With DFT (r2SCAN), we obtain for MgCu2Zn6 (C2/m) a mean distance from the Cu site to its 11 nearest neighbours of 2.688 Å.